Calculated properties

Task: estimate the r2SCAN ΔSCF on r2SCAN+rVV10 geometries result for a surface Ru atom (bonded to H and 9 Ru, and to S of the adsorbate; 0.1 Å above the adsorbate-free surface's top heavy atom) beside reacted MeSH (split into CH3S (on Ru) and H (on Ru)) on uncovered (0001) face of ruthenium (coverage 0.99 per nm²) (remark: its lab check passed, but had no case like this; other products may be lower).
Answer: ruthenium 3d5/2 electron binding energy below the Fermi level after calibration against a single experimental peak 279.78 eV, Ru 3d5/2 binding energy shift relative to the substrate peak -0.21 eV, Ru 3d5/2 BE shift from the substrate line (initial-state part only) -0.20 eV and relaxation contribution to the Ru 3d5/2 chemical shift with respect to the substrate peak -0.01 eV

Q: What does RPBE ΔSCF on r2SCAN+rVV10 geometries give for a surface Ru atom (bonded to 6 Al and 4 Ru, and to C and Al of the adsorbate; 0.2 Å above the adsorbate-free surface's top heavy atom) beside intact adsorbed AlMe2Cl on bare RuAl(110) surface (coverage 1.00 per nm²) (remark: its lab check passed, but had no case like this; its calibration, in a metal, may not carry over; at best metastable, as a reacted form is lower)?
A: The ruthenium 3d5/2 electron binding energy below the Fermi level after calibration against a single experimental peak is 278.94 eV.